crystal	space group	case	theory	chemical isomer shift of Ir relative to iridium metal [mm/s]
Cu2IrNi	P4mm	Mössbauer signal from 193Ir nuclei	r²SCAN	0.40